DFT results

Q: What does SG4 give for a K2AlF6(10-10) slab [P-3m1] (film thickness 9.7 Å) (remark: doubtful: it includes the strain energy of another functional's geometry)?
A: The surface energy σ is 0.17 J m-2.

Task: estimate the HSE06 result for a neutral Nb vacancy in Nb4NiGa [P4/mcc] (24-atom cell).
Answer: mean density of states in a window of roughly ±0.4 eV centred on EF 0.658 states/eV per atom

Q: What does HSE06 give for Au substituting for Pb (site 1 of 2) in MgPb4S5 [C2/m] (1 in 12) (remark: doubtful)?
A: The energy of substitution is 2.14 eV.

Task: estimate the PBEsol result for Ge on the In site (Ge_{In}) in ZrPtPdIn [F-43m] (1 out of 8).
Answer: mean density of states in a window of roughly ±0.4 eV centred on EF 0.548 states/eV per atom

Q: What does r²SCAN give for CaSn3Se4 [Pm-3m]?
A: The mean atomic volume is 27.1 Å³ per atom.

Q: What does HSE06 give for a MnP-type PtGe(110) slab (film thickness 7.8 Å) (remark: doubtful: it includes the strain energy of another functional's geometry)?
A: The surface energy σ is 1.37 J m-2.

Q: What does HSE06 give for Zr on the Zn site (Zr_{Zn}) (site 2 of 2) in 4H-ZnS (1 out of 16) (remark: doubtful: it includes the strain energy of another functional's geometry)?
A: The energy of substitution is 1.11 eV.

Q: What does PBEsol give for AgCo4MnTe2Se6 [R3m]?
A: The mean density of states in a window of roughly ±0.4 eV centred on EF is 0.417 states/eV per atom, the spin polarization around the Fermi energy is 9.51 %, the maximum local spin moment is 3.551 Bohr magnetons and the alloy formation enthalpy from the F-43m parent compounds AgCo4MnSe8 and AgCo4MnTe8 is 10.16 meV/atom.

Task: estimate the PBEsol result for Nb on the Ti site (Nb_{Ti}) in Ti2CoPd [P4/mmm] (1 out of 16).
Answer: energy of substitution 0.56 eV

Task: estimate the HSE06 result for TaNi2Zn [P4/mmm].
Answer: mean density of states in a window of roughly ±0.4 eV centred on EF 0.415 states/eV per atom, VRH shear modulus G 77.28 GPa, Hill-averaged Young's modulus 202.9 GPa, Poisson's ratio (Voigt–Reuss–Hill average) 0.313, longitudinal wave speed cL in a polycrystal 4.927 km s⁻¹ and polycrystalline transverse sound velocity 2.572 km s⁻¹

Task: estimate the PBEsol result for the (100) surface of CdHg2S3 [I-4m2] (8.3 Å film).
Answer: ionization potential (IP) 5.67 eV

Q: What does PET-OMat-S (machine-learned potential) give for In substituting for Si (8-fold site) in BaPd6Si4 [P-6m2] (1 in 12)?
A: The energy of substitution is 0.39 eV.

Task: estimate the r²SCAN result for CuInGa3 [P21/m].
Answer: cell parameter a 6.323 Å, lattice parameter b 3.957 Å, c 7.624 Å, mass per unit volume 7.232 g/cm3, mean distance to the closest neighbouring atom 2.567 Å and conventional unit cell angle β 111.1 °

Q: What does HSE06 give for ZnCdHg4Se2Te4 [C2]?
A: The mass per unit volume is 7.210 g/cm3, the mean distance to the closest neighbouring atom is 2.592 Å, the cell parameter a is 21.11 Å, the lattice parameter b is 4.965 Å, the c is 7.495 Å and the conventional unit cell angle β is 104.9 °.

Task: estimate the HSE06 result for the (100) surface of LaRhGa3 [I4mm] (4.3 Å film).
Answer: mean density of states in a window of roughly ±0.2 eV centred on EF 0.818 states/eV per atom

Task: estimate the r²SCAN result for a SrCa4O5(010) slab [C2/m] (film thickness 6.8 Å).
Answer: electron affinity χ 1.06 eV

Q: What does AM05 give for Cd on the Bi site (Cd_{Bi}) in Rh3GeBi2 [Cm] (1 out of 12) (remark: doubtful: it includes the strain energy of another functional's geometry)?
A: The energy of substitution is 0.55 eV.

Q: What does r2SCAN+SOC give for a CaPtGa(11-20) slab [P-6m2] (film thickness 4.3 Å) (remark: doubtful: it includes the strain energy of another functional's geometry)?
A: The surface energy σ is 0.99 J m-2.

Task: estimate the PBEsol result for NiZn2Al6 [P-62m] (remark: without LO-TO splitting).
Answer: highest Γ-point phonon frequency 322 cm^-1

Task: estimate the vdW-DF2 result for a neutral Mn-on-Y antisite defect in monoclinic Y2CrMnO6 [P2_1/c, monoclinic] (40-site supercell) (remark: not the ground state; doubtful: the moment doesn't fit the electron count, so bands are partly filled on this k-mesh).
Answer: cell spin magnetic moment 30.75 Bohr magnetons and maximum local spin moment 4.407 Bohr magnetons

Q: What does HSE12 give for an In3Ga2Te5(110) slab [I4/mmm] (film thickness 9.1 Å)?
A: The calculated Eg is 0.00 eV.

Q: What does r2SCAN+D3(BJ) give for the neutral Ga self-interstitial (Ga_{i}) in In2Ga2S3Se3 [Cm] (30-atom supercell, referenced to the pure elements)?
A: The defect formation energy is 0.00 eV.

Task: estimate the PBEsol result for Na on the vanadium site (Na_{V}) in zircon-type ScVO4 [I41/amd] (1 out of 8).
Answer: cell spin magnetic moment 4 Bohr magnetons and maximum local spin moment 0.629 Bohr magnetons

Q: What does r²SCAN give for a TaNb2Si6(001) slab [C222] (film thickness 6.6 Å)?
A: The calculated Eg is 0.00 eV.